Relaxed structures from a DFT study of the etch step *GaF + HF(g) → *GaF-F + H (on 1 O), where F is shared with Ga (HF splitting its H-F bond; once the site has reacted with 1 HF) on bare β-Ga2O3(010)

They can include metastable forms, forms that only their symmetry keeps from distorting, and reference structures, such as a clean host or a free molecule. Many lattices were held, and may come from another functional. Learned potentials proposed many of the starting structures, and made any amorphous part.

A slab (2 F, 48 Ga, 2 H and 72 O atoms), relaxed in r2SCAN+rVV10 with the first 40 atoms held:
124
Lattice="11.595 0 0 -2.9132 11.8541 0 0 0 25" pbc="T T F"
O 1.456 0.069 6.014
O 7.253 0.069 6.014
O 1.499 3.641 6.036
O 7.296 3.641 6.036
O 4.134 3.983 6
O 9.931 3.983 6
O -1.263 7.878 6.001
O 4.535 7.878 6.001
O 1.372 8.219 6.035
O 7.17 8.219 6.035
O 1.416 11.791 6.014
O 7.213 11.791 6.014
Ga 1.415 1.8 6.404
Ga 7.213 1.8 6.404
Ga -0.049 4.481 6.366
Ga 5.748 4.481 6.366
Ga 2.92 7.38 6.366
Ga 8.718 7.38 6.366
Ga 1.456 10.06 6.404
Ga 7.253 10.06 6.404
Ga 4.34 0.983 7.488
Ga 10.137 0.983 7.488
Ga 3.006 4.064 7.471
Ga 8.803 4.064 7.471
Ga -0.135 7.796 7.471
Ga 5.663 7.796 7.471
Ga -1.469 10.877 7.488
Ga 4.329 10.877 7.488
O 0.099 5.854 7.574
O 5.896 5.854 7.574
O 2.772 6.006 7.574
O 8.57 6.006 7.574
O 0.068 2.008 7.723
O 5.866 2.008 7.723
O 2.818 2.07 7.684
O 8.616 2.07 7.684
O 0.053 9.79 7.684
O 5.85 9.79 7.684
O 2.803 9.852 7.723
O 8.6 9.852 7.723
O 4.3 0.023 9.112
O 7.272 0.02 9.079
O 10.096 -0.001 9.112
O 1.594 3.897 9.106
O 7.375 3.899 9.143
O 4.163 4.105 9.133
O 9.995 4.089 9.064
O -1.333 7.77 9.057
O 4.51 7.767 9.083
O 1.304 7.968 9.109
O -1.427 11.845 9.107
Ga 1.351 1.922 9.206
Ga 7.144 1.93 9.234
Ga 0.04 4.905 9.19
Ga 5.797 4.92 9.183
Ga 2.874 6.941 9.181
Ga 8.659 6.885 9.228
O 7.143 7.974 9.182
Ga 1.536 9.961 9.226
Ga 7.372 9.948 9.301
Ga -0.151 7.812 10.525
Ga 10.113 0.992 10.648
Ga 4.312 1.07 10.63
O 0.088 1.962 10.645
Ga 8.89 3.988 10.599
Ga 5.689 7.881 10.6
O 0.102 9.766 10.638
O 5.904 9.782 10.611
Ga 4.372 10.803 10.551
O 5.91 1.977 10.701
O 2.77 2.101 10.66
O 8.579 2.062 10.664
Ga 3.006 4.064 10.721
O 0.094 5.924 10.71
O 2.895 5.992 10.743
O 5.923 5.966 10.696
O 2.778 9.893 10.704
Ga -1.442 10.843 10.653
O 8.641 5.888 10.773
O 8.532 9.987 10.849
O 4.277 0.003 12.113
O 1.644 0.084 12.118
Ga 1.292 1.976 12.119
O 1.609 3.867 12.121
O 10.16 3.929 12.147
O -1.361 7.836 12.079
O 1.411 8.049 12.129
O 4.508 11.83 12.107
O 7.432 3.751 12.227
O 4.322 4.005 12.19
Ga 5.971 4.877 12.166
Ga 2.957 7.062 12.232
O 4.512 8.007 12.187
Ga 1.523 9.98 12.203
O 10.148 0.163 12.315
Ga 6.989 1.837 12.275
Ga 0.121 4.942 12.312
Ga 8.703 6.851 12.394
O 7.225 7.981 12.437
Ga 7.63 10.078 12.604
Ga -0.053 7.846 13.388
Ga 8.857 4.049 13.531
Ga 4.476 10.584 13.469
Ga 10.416 1.477 13.585
O 0.153 9.665 13.65
O 5.564 5.785 13.722
Ga 5.742 7.771 13.657
O 6.037 9.804 13.704
Ga -1.144 11.023 13.739
Ga 4.82 0.403 13.848
O 5.977 1.754 13.813
O 0.525 1.881 13.822
O 0.252 6.084 13.783
O 2.758 6.114 13.824
Ga 3.976 4.718 13.906
O 8.678 5.792 13.869
O 2.724 10.489 13.861
H 1.74 5.987 13.979
O 8.85 10.265 13.975
O 8.913 2.31 14.095
O 3.083 0.335 14.661
H 2.754 1.208 14.934
F 3.577 3.467 15.075
F 4.835 7.961 15.176

A slab (2 F, 48 Ga, 2 H and 72 O atoms), relaxed in r2SCAN+rVV10 with the first 40 atoms held:
124
Lattice="11.595 0 0 -2.9132 11.8541 0 0 0 25" pbc="T T F"
O 1.456 0.069 6.014
O 7.253 0.069 6.014
O 1.499 3.641 6.036
O 7.296 3.641 6.036
O 4.134 3.983 6
O 9.931 3.983 6
O -1.263 7.878 6.001
O 4.535 7.878 6.001
O 1.372 8.219 6.035
O 7.17 8.219 6.035
O 1.416 11.791 6.014
O 7.213 11.791 6.014
Ga 1.415 1.8 6.404
Ga 7.213 1.8 6.404
Ga -0.049 4.481 6.366
Ga 5.748 4.481 6.366
Ga 2.92 7.38 6.366
Ga 8.718 7.38 6.366
Ga 1.456 10.06 6.404
Ga 7.253 10.06 6.404
Ga 4.34 0.983 7.488
Ga 10.137 0.983 7.488
Ga 3.006 4.064 7.471
Ga 8.803 4.064 7.471
Ga -0.135 7.796 7.471
Ga 5.663 7.796 7.471
Ga -1.469 10.877 7.488
Ga 4.329 10.877 7.488
O 0.099 5.854 7.574
O 5.896 5.854 7.574
O 2.772 6.006 7.574
O 8.57 6.006 7.574
O 0.068 2.008 7.723
O 5.866 2.008 7.723
O 2.818 2.07 7.684
O 8.616 2.07 7.684
O 0.053 9.79 7.684
O 5.85 9.79 7.684
O 2.803 9.852 7.723
O 8.6 9.852 7.723
O 4.307 0.022 9.116
O 7.284 0.024 9.072
O 10.082 0.005 9.123
O 1.592 3.891 9.082
O 4.164 4.118 9.119
O 9.988 4.098 9.067
O -1.337 7.783 9.057
O 4.495 7.763 9.073
O 1.307 7.968 9.106
O -1.421 11.852 9.094
Ga 1.351 1.935 9.203
Ga 7.146 1.936 9.232
O 7.371 3.908 9.161
Ga 0.047 4.893 9.187
Ga 5.792 4.94 9.221
Ga 2.862 6.921 9.182
Ga 8.663 6.886 9.224
O 7.143 7.974 9.179
Ga 1.546 9.963 9.22
Ga 7.378 9.956 9.301
Ga -0.14 7.808 10.512
Ga 4.385 10.806 10.537
Ga 4.312 1.076 10.635
O 2.758 2.073 10.643
Ga 8.877 4.007 10.6
Ga 5.677 7.867 10.557
O 0.122 9.764 10.64
O 5.912 9.771 10.619
Ga -1.41 10.858 10.634
Ga 10.102 0.996 10.665
O 0.085 1.937 10.651
O 5.925 1.942 10.697
O 8.574 2.085 10.69
O 0.093 5.926 10.702
O 2.902 5.983 10.746
O 2.798 9.892 10.693
Ga 3.074 4.045 10.775
O 8.64 5.905 10.778
O 5.918 5.971 10.765
O 8.557 10.02 10.833
O 1.663 0.067 12.123
Ga 1.317 1.972 12.104
O 1.582 3.851 12.07
O 10.147 3.95 12.145
O -1.318 7.829 12.086
O 1.454 8.037 12.117
O 1.385 11.845 12.116
O 4.54 11.852 12.08
O 4.318 3.879 12.152
Ga 2.99 7.024 12.232
O 4.531 8.021 12.191
Ga 1.549 9.964 12.183
O 10.152 0.169 12.348
Ga 6.967 1.871 12.279
O 7.375 3.78 12.309
Ga 5.803 4.829 12.261
Ga 0.133 4.933 12.297
Ga 8.737 6.853 12.396
O 7.346 8.098 12.43
Ga 7.702 10.111 12.593
Ga 0.002 7.83 13.374
Ga 8.848 4.069 13.536
Ga 5.853 7.92 13.55
Ga 4.49 10.667 13.458
Ga 10.455 1.509 13.602
O 5.755 5.985 13.746
O 0.191 9.648 13.653
Ga -1.113 10.996 13.731
Ga 4.836 0.363 13.85
O 0.579 1.861 13.827
O 0.356 6.072 13.78
O 6.023 9.819 13.785
O 6.069 1.642 13.88
O 8.762 5.824 13.887
O 2.802 6.23 13.905
O 2.751 10.455 13.864
H 1.751 6.035 14.029
O 8.871 10.271 14.003
O 8.978 2.351 14.155
O 3.101 0.297 14.68
H 2.714 1.155 14.913
Ga 4.314 5.918 14.89
F 4.79 7.752 15.201
F 4.176 4.946 16.315

A slab (2 F, 48 Ga, 2 H and 72 O atoms), relaxed in r2SCAN+rVV10 with the first 40 atoms held:
124
Lattice="11.595 0 0 -2.9132 11.8541 0 0 0 25" pbc="T T F"
O 1.456 0.069 6.014
O 7.253 0.069 6.014
O 1.499 3.641 6.036
O 7.296 3.641 6.036
O 4.134 3.983 6
O 9.931 3.983 6
O -1.263 7.878 6.001
O 4.535 7.878 6.001
O 1.372 8.219 6.035
O 7.17 8.219 6.035
O 1.416 11.791 6.014
O 7.213 11.791 6.014
Ga 1.415 1.8 6.404
Ga 7.213 1.8 6.404
Ga -0.049 4.481 6.366
Ga 5.748 4.481 6.366
Ga 2.92 7.38 6.366
Ga 8.718 7.38 6.366
Ga 1.456 10.06 6.404
Ga 7.253 10.06 6.404
Ga 4.34 0.983 7.488
Ga 10.137 0.983 7.488
Ga 3.006 4.064 7.471
Ga 8.803 4.064 7.471
Ga -0.135 7.796 7.471
Ga 5.663 7.796 7.471
Ga -1.469 10.877 7.488
Ga 4.329 10.877 7.488
O 0.099 5.854 7.574
O 5.896 5.854 7.574
O 2.772 6.006 7.574
O 8.57 6.006 7.574
O 0.068 2.008 7.723
O 5.866 2.008 7.723
O 2.818 2.07 7.684
O 8.616 2.07 7.684
O 0.053 9.79 7.684
O 5.85 9.79 7.684
O 2.803 9.852 7.723
O 8.6 9.852 7.723
O 4.301 0.028 9.116
O 7.271 0.016 9.082
O 1.591 3.898 9.115
O 7.376 3.893 9.143
O 4.162 4.106 9.136
O 9.998 4.087 9.061
O -1.334 7.77 9.051
O 4.501 7.771 9.072
O 1.301 7.971 9.111
O -1.425 11.848 9.107
O 7.184 11.852 9.105
Ga 1.348 1.922 9.208
Ga 7.143 1.927 9.241
Ga 0.037 4.916 9.202
Ga 5.799 4.915 9.182
Ga 2.867 6.945 9.177
Ga 8.659 6.887 9.226
O 7.141 7.976 9.172
Ga 1.533 9.966 9.226
Ga 7.372 9.95 9.296
Ga -0.162 7.814 10.529
Ga 10.117 0.98 10.644
Ga 4.318 1.072 10.638
O 0.088 1.96 10.65
Ga 8.9 3.981 10.598
Ga 5.687 7.887 10.573
O 0.1 9.774 10.634
O 5.903 9.787 10.609
Ga 4.364 10.804 10.556
O 5.924 1.958 10.72
O 2.771 2.105 10.674
O 8.586 2.051 10.665
Ga 2.992 4.065 10.713
O 0.091 5.928 10.724
O 2.884 5.991 10.742
O 5.921 5.975 10.686
O 2.77 9.891 10.71
Ga -1.443 10.851 10.657
O 8.642 5.886 10.765
O 8.529 9.999 10.84
O -1.393 7.899 12.049
O 1.626 0.091 12.128
Ga 1.285 1.994 12.129
O 1.622 3.891 12.147
O 10.166 3.924 12.144
O 1.385 8.04 12.134
O 4.495 8.015 12.141
O 1.348 11.85 12.114
O 4.505 11.808 12.129
O 7.429 3.751 12.196
O 4.331 4.041 12.182
Ga 5.998 4.899 12.163
Ga 2.929 7.07 12.21
Ga 1.495 9.973 12.2
O 10.131 0.135 12.308
Ga 7.02 1.832 12.303
Ga 0.124 4.973 12.363
Ga 8.716 6.86 12.38
O 7.224 7.994 12.406
Ga 7.627 10.056 12.596
Ga -0.093 7.831 13.395
Ga 10.384 1.479 13.549
Ga 8.849 4.062 13.504
Ga 4.457 10.544 13.468
Ga 5.724 7.765 13.595
O 0.137 9.657 13.646
O 5.605 5.801 13.732
O 6.014 9.747 13.748
Ga -1.158 11.011 13.737
Ga 4.812 0.395 13.844
O 5.951 1.761 13.808
O 0.484 1.898 13.816
O 8.571 5.792 13.841
O 0.016 6.091 13.801
Ga 3.986 4.717 13.882
O 2.878 6.237 13.903
O 2.707 10.477 13.87
O 8.847 2.29 14.007
O 8.832 10.254 13.978
H 3.349 6.881 14.508
O 3.072 0.325 14.663
H 2.742 1.193 14.951
F 4.502 7.912 14.976
F 3.595 3.517 15.098

A slab (2 F, 48 Ga, 2 H and 72 O atoms), relaxed in r2SCAN+rVV10 with the first 40 atoms held:
124
Lattice="11.595 0 0 -2.9132 11.8541 0 0 0 25" pbc="T T F"
O 1.456 0.069 6.014
O 7.253 0.069 6.014
O 1.499 3.641 6.036
O 7.296 3.641 6.036
O 4.134 3.983 6
O 9.931 3.983 6
O -1.263 7.878 6.001
O 4.535 7.878 6.001
O 1.372 8.219 6.035
O 7.17 8.219 6.035
O 1.416 11.791 6.014
O 7.213 11.791 6.014
Ga 1.415 1.8 6.404
Ga 7.213 1.8 6.404
Ga -0.049 4.481 6.366
Ga 5.748 4.481 6.366
Ga 2.92 7.38 6.366
Ga 8.718 7.38 6.366
Ga 1.456 10.06 6.404
Ga 7.253 10.06 6.404
Ga 4.34 0.983 7.488
Ga 10.137 0.983 7.488
Ga 3.006 4.064 7.471
Ga 8.803 4.064 7.471
Ga -0.135 7.796 7.471
Ga 5.663 7.796 7.471
Ga -1.469 10.877 7.488
Ga 4.329 10.877 7.488
O 0.099 5.854 7.574
O 5.896 5.854 7.574
O 2.772 6.006 7.574
O 8.57 6.006 7.574
O 0.068 2.008 7.723
O 5.866 2.008 7.723
O 2.818 2.07 7.684
O 8.616 2.07 7.684
O 0.053 9.79 7.684
O 5.85 9.79 7.684
O 2.803 9.852 7.723
O 8.6 9.852 7.723
O 4.298 0.027 9.119
O 7.275 0.011 9.097
O 10.1 0.005 9.102
O 1.585 3.896 9.128
O 4.195 4.095 9.098
O 9.986 4.087 9.058
O -1.333 7.752 9.052
O 4.478 7.783 9.055
O 1.291 7.964 9.101
O 7.109 7.97 9.148
O -1.416 11.849 9.104
Ga 1.336 1.912 9.227
O 7.352 3.892 9.161
Ga 0.024 4.908 9.19
Ga 5.809 4.957 9.229
Ga 2.853 6.949 9.172
Ga 8.645 6.905 9.216
Ga 1.546 9.967 9.231
Ga 7.104 1.917 9.281
Ga 7.347 9.953 9.267
Ga -0.148 7.788 10.52
Ga 10.106 1.016 10.62
O 2.75 2.102 10.642
Ga 3.024 4.045 10.615
Ga 8.836 3.993 10.561
Ga 5.642 7.89 10.552
O 0.111 9.734 10.627
O 5.899 9.791 10.622
Ga -1.404 10.826 10.629
Ga 4.36 10.829 10.599
Ga 4.291 1.047 10.666
O 0.107 1.945 10.704
O 8.572 2.078 10.663
O 0.067 5.889 10.731
O 8.585 5.893 10.748
O 2.848 5.956 10.699
O 2.773 9.896 10.711
O 8.576 9.955 10.741
O 5.909 1.906 10.784
O 5.854 5.989 10.762
O -1.387 7.821 12.039
O 10.066 3.922 12.127
O 1.402 7.981 12.127
O 4.432 8.03 12.133
O 1.249 11.78 12.104
O 10.065 0.054 12.245
Ga 1.321 1.874 12.226
O 4.224 4.101 12.178
Ga 2.947 6.958 12.236
Ga 1.508 9.916 12.215
O -1.387 11.825 12.169
O 4.469 11.806 12.195
O 7.226 3.807 12.28
O 1.567 3.876 12.258
Ga 0.015 4.928 12.345
O 7.258 8.126 12.307
Ga 5.803 5.025 12.386
Ga 8.661 6.866 12.356
Ga 6.923 1.849 12.453
Ga 7.712 10.05 12.452
F 2.99 2.054 13.302
Ga -0.096 7.774 13.368
Ga 10.226 1.423 13.481
Ga 8.707 4.068 13.455
Ga 5.783 7.852 13.483
Ga 4.322 10.547 13.519
Ga 3.013 4.025 13.591
O 0.091 9.564 13.643
O 0.284 1.894 13.802
O 8.65 2.234 13.836
O 8.71 5.817 13.835
O 0.172 6.043 13.816
O 2.745 5.959 13.781
O 5.733 6.105 13.839
Ga -1.224 10.866 13.773
Ga 4.575 0.385 13.856
O 5.835 1.639 13.922
O 2.571 10.432 13.869
H 1.765 6.024 14.023
O 5.773 9.631 13.999
O 8.737 10.152 13.961
O 2.942 0.058 14.846
H 2.582 0.934 15.067
F 3.008 3.665 15.313

A slab (2 F, 48 Ga, 2 H and 72 O atoms), relaxed in r2SCAN+rVV10 with the first 40 atoms held:
124
Lattice="11.595 0 0 -2.9132 11.8541 0 0 0 25" pbc="T T F"
O 1.456 0.069 6.014
O 7.253 0.069 6.014
O 1.499 3.641 6.036
O 7.296 3.641 6.036
O 4.134 3.983 6
O 9.931 3.983 6
O -1.263 7.878 6.001
O 4.535 7.878 6.001
O 1.372 8.219 6.035
O 7.17 8.219 6.035
O 1.416 11.791 6.014
O 7.213 11.791 6.014
Ga 1.415 1.8 6.404
Ga 7.213 1.8 6.404
Ga -0.049 4.481 6.366
Ga 5.748 4.481 6.366
Ga 2.92 7.38 6.366
Ga 8.718 7.38 6.366
Ga 1.456 10.06 6.404
Ga 7.253 10.06 6.404
Ga 4.34 0.983 7.488
Ga 10.137 0.983 7.488
Ga 3.006 4.064 7.471
Ga 8.803 4.064 7.471
Ga -0.135 7.796 7.471
Ga 5.663 7.796 7.471
Ga -1.469 10.877 7.488
Ga 4.329 10.877 7.488
O 0.099 5.854 7.574
O 5.896 5.854 7.574
O 2.772 6.006 7.574
O 8.57 6.006 7.574
O 0.068 2.008 7.723
O 5.866 2.008 7.723
O 2.818 2.07 7.684
O 8.616 2.07 7.684
O 0.053 9.79 7.684
O 5.85 9.79 7.684
O 2.803 9.852 7.723
O 8.6 9.852 7.723
O 4.294 0.027 9.121
O 7.275 0.009 9.099
O 10.102 0.008 9.102
O 1.587 3.897 9.129
O 4.196 4.098 9.098
O 9.987 4.086 9.053
O -1.335 7.756 9.051
O 4.473 7.778 9.051
O 1.288 7.963 9.104
O 7.104 7.968 9.147
O -1.417 11.851 9.103
Ga 1.332 1.914 9.228
O 7.348 3.894 9.164
Ga 0.025 4.909 9.191
Ga 5.809 4.964 9.235
Ga 2.846 6.945 9.174
Ga 8.644 6.908 9.214
Ga 1.546 9.967 9.232
Ga 7.1 1.915 9.284
Ga 7.344 9.956 9.262
Ga -0.157 7.785 10.528
Ga 5.633 7.896 10.543
Ga 10.1 1.022 10.616
O 2.739 2.1 10.648
Ga 3.028 4.042 10.615
Ga 8.839 3.996 10.554
O 0.113 9.732 10.628
O 5.901 9.796 10.613
Ga -1.396 10.828 10.626
Ga 4.356 10.828 10.604
Ga 4.283 1.044 10.67
O 0.101 1.952 10.704
O 8.568 2.082 10.657
O 0.06 5.888 10.728
O 8.579 5.896 10.745
O 2.849 5.955 10.706
O 2.766 9.898 10.716
O 8.586 9.95 10.726
O 5.905 1.892 10.786
O 5.845 5.993 10.778
O -1.385 7.836 12.045
O 10.044 3.927 12.123
O 1.399 7.967 12.135
O 4.435 8.064 12.119
O 1.233 11.777 12.109
O 10.062 0.053 12.237
Ga 1.304 1.871 12.227
O 4.219 4.049 12.175
Ga 2.944 6.974 12.231
Ga 1.494 9.908 12.218
O -1.404 11.817 12.172
O 4.464 11.802 12.202
O 7.192 3.797 12.291
O 1.555 3.898 12.265
O 7.267 8.141 12.321
Ga -0.006 4.946 12.36
Ga 5.775 5.008 12.388
Ga 8.675 6.871 12.353
Ga 7.749 10.065 12.433
Ga 6.9 1.842 12.464
F 2.943 2.05 13.324
Ga 8.687 4.068 13.446
Ga -0.082 7.74 13.396
Ga 10.207 1.423 13.478
Ga 5.792 7.894 13.467
Ga 4.306 10.547 13.529
Ga 2.958 4.022 13.582
O 0.086 9.546 13.64
O 0.261 1.906 13.795
O 8.631 2.232 13.831
O 8.574 5.814 13.821
O 0.062 6.014 13.825
O 3.018 5.986 13.795
O 5.614 6.136 13.842
Ga -1.221 10.851 13.774
Ga 4.566 0.367 13.865
O 5.824 1.619 13.937
O 2.555 10.423 13.87
O 8.73 10.159 13.966
H 3.976 6.07 14.09
O 5.737 9.634 14.062
O 2.935 0.043 14.854
H 2.574 0.918 15.072
F 3.114 3.699 15.305
